First-principles data

Calculations on calcium on the tungsten site in W2N (space group I41/amd, #141) with r2SCAN yield a q_Bader(Ca) of 1.20 e, an atomic magnetic moment of calcium of 0 μ_B, an Ω_rel of 6.9 Å3 and a nearest Ca–N separation of 2.24 Å.
With r2SCAN, we obtain for Ca on Al's site in RuAl (space group Pm-3m) a q_Bader(Ca) of 1.12 e, an atomic magnetic moment of calcium of 0 μ_B, an Ω_rel of 10.3 Å3, a nearest Ca–Ru separation of 2.70 Å and a nearest Ca–Al separation of 3.00 Å.
Calculations on calcium on the tantalum site in Ta2N (space group P-31m, #162) with r2SCAN yield a q_Bader(Ca) of 1.18 e, an atomic magnetic moment of calcium of 0 μ_B, an Ω_rel of 5.0 Å3 and a nearest Ca–N separation of 2.25 Å.
Calculations on a defect pair of calcium on the aluminum site and scandium on the aluminum site in w-AlN (charge -1, atom: Ca with 4 N at 2.20 to 2.24 Å, part of the defect) with r2SCAN yield a Ca Bader charge q (ground state) of 1.39 e.
Calculations on calcium on the cobalt site in CoSi2 (space group Fm-3m, #225) with r2SCAN yield a q_Bader(Ca) of 1.17 e, an atomic magnetic moment of calcium of 0 μ_B, an Ω_rel of 26.5 Å3 and a nearest Ca–Si separation of 2.76 Å.